Compound & System & Method & Remark & Initial-state average ICOHP of the back bonds to Si left unbroken, for surface Si that gains 1 added F neighbors [eV] & Mean ICOHP per intact Si–Si back bond in the modified surface, surface Si carrying 1 added F [eV] \\
\hline
silicon (111), monolayer chlorine-terminated (one Cl per top Si atom), after 2.6 Cl per nm² are replaced by fluorine & 1.15 nm² surface cell & r2SCAN+rVV10 & from a provisional projection & -5.52 & -5.66 \\